Calculated properties

Mg2ZnO3 (Immm) by GLLB-SC (remark: doubtful) => hole conductivity effective mass (directional harmonic mean) 2.679 m₀
ordered CaZr0.5Ti0.5O3 (I4/m) by r2SCAN+rVV10 (remark: doubtful) => hole conductivity effective mass (directional harmonic mean) 0.752 m₀
ScGe2SbTe5 (P3m1), +1% uniaxial strain along [11-20], other dimensions held by PBE+D2 => hole conductivity effective mass (directional harmonic mean) 0.130 m₀
ScBN2 (C2/m) by mBJ (remark: doubtful) => hole conductivity effective mass (directional harmonic mean) 1.736 m₀
MgZn2S3 (Pmn21), fixed MgCd2S3 cell by DFT (PBEsol) => hole conductivity effective mass (directional harmonic mean) 0.450 m₀
Mg2ZnSSe2 (I-4m2) by DFT (PBEsol) => hole conductivity effective mass (directional harmonic mean) 0.450 m₀
ScLaO3 (R32) by DFT (PBEsol) => hole conductivity effective mass (directional harmonic mean) 1.429 m₀
GaS (P63mc), strained +3.38% in shear between [1-100] and [11-20] by optB88-vdW => hole conductivity effective mass (directional harmonic mean) 0.386 m₀
Ga3Al3As5Sb (Cm), (001) biaxial strain, ε_∥ = +2%, ε_⊥ = 0 by DFT (PBE) (remark: doubtful: the gap is so narrow that the bands may be inverted) => hole conductivity effective mass (directional harmonic mean) 0.075 m₀
TiSi4C5 (R3m) by GFN1-xTB (tight binding) => hole conductivity effective mass (directional harmonic mean) 1.289 m₀, shear modulus (VRH average) 97.89 GPa, E_VRH 251.1 GPa, elastic modulus C11 367.4 GPa, elastic modulus C12 130.2 GPa
Ga4AlN5 (I-4m2) by DFT (PBEsol) => hole conductivity effective mass (directional harmonic mean) 0.427 m₀
2H-SiC (P63mc), -1.5% strain applied along the [11-20] axis by rev-vdW-DF2 => hole conductivity effective mass (directional harmonic mean) 0.694 m₀, E_strained − E_unstrained 3.598 meV atom⁻¹, uniaxial normal stress (compression negative) -7.414 GPa [expt.: unstrained SiC (4H, P63mc): hole mass 1 m_e (300 K)]
K5AgS3 (P-62m) by DFT (PBE) (remark: doubtful) => hole conductivity effective mass (directional harmonic mean) 4.133 m₀
ordered Zr0.75Hf0.25O2 (Amm2) by DFT (PBE) (remark: doubtful) => hole conductivity effective mass (directional harmonic mean) 1.203 m₀
HfSiC2 (R3m) by DFT (PBEsol) (remark: doubtful) => hole conductivity effective mass (directional harmonic mean) 1.204 m₀
LaScHf2O7 (Immm), C2 ordering, 67% unlike pairs by revPBE (remark: doubtful: the cells may differ in a second way, such as a distortion that only some of them made, so their differences needn't come from the stated change) => hole conductivity effective mass (directional harmonic mean) 1.354 m₀
YF3 (Fm-3m), on the lattice of BiF3 by DFT-LDA => hole conductivity effective mass (directional harmonic mean) 2.507 m₀
In2Al5PAs6 (Cm), strained +1.8% in shear between [100] and [010] by r2SCAN meta-GGA => hole conductivity effective mass (directional harmonic mean) 0.265 m₀, E_strained − E_unstrained 0.786 meV atom⁻¹, σ_shear 0.583 GPa
ZrPtS2Se2, sheet, +3.2% biaxial strain in its plane by r2SCAN meta-GGA => hole conductivity effective mass (directional harmonic mean) 0.835 m₀
Ga2Te3 (Cc) by DFT (PBE) => hole conductivity effective mass (directional harmonic mean) 0.206 m₀ [expt.: Ga2Te3 (α, cubic, F-43m): hole mass 0.23 m_e]
SnGeSe2, sheet, +4% biaxial strain in its plane by rev-vdW-DF2 (remark: doubtful) => hole conductivity effective mass (directional harmonic mean) 0.539 m₀
ordered Zn3Mo0.5W0.5N4 (Pm), +1.5% biaxial strain parallel to (010) by r2SCAN meta-GGA => hole conductivity effective mass (directional harmonic mean) 1.422 m₀, average in-plane stress (σ_xx + σ_yy)/2 (tensile > 0) 3.992 GPa
CsRbSbTlCl6 (F-43m) by rev-vdW-DF2 => hole conductivity effective mass (directional harmonic mean) 0.149 m₀
SrAl2Se4 (Cccm), on the lattice of SrGa2Se4 by DFT (PBEsol) (remark: doubtful) => hole conductivity effective mass (directional harmonic mean) 0.677 m₀
Pb2TiSnO6 (Pmm2) by DFT-LDA => hole conductivity effective mass (directional harmonic mean) 0.546 m₀
AgZn3SbO6 (R-3c) by DFT (PBEsol) => hole conductivity effective mass (directional harmonic mean) 1.959 m₀
Be4I5Br3 (P1), at 1 GPa by PBE+D3(BJ) (remark: doubtful) => hole conductivity effective mass (directional harmonic mean) 0.992 m₀
monoclinic LiYO2 (P21/c), -2.4% biaxial strain parallel to (001) by vdW-DF-cx (remark: doubtful) => hole conductivity effective mass (directional harmonic mean) 1.399 m₀
TiSiC2 (P3m1) by optB88-vdW => hole conductivity effective mass (directional harmonic mean) 3.654 m₀
GeSiN2O (Cm), (001) biaxial strain, ε_∥ = -1.5%, ε_⊥ = 0 by GLLB-SC (remark: doubtful) => hole conductivity effective mass (directional harmonic mean) 2.508 m₀
Cd3SeTe2 (Imm2), +2.25% biaxial strain parallel to (001) by PBEsol+D3(BJ) => hole conductivity effective mass (directional harmonic mean) 0.114 m₀
AlCl3 (R-3) by r2SCAN+rVV10 (remark: doubtful) => hole conductivity effective mass (directional harmonic mean) 2.115 m₀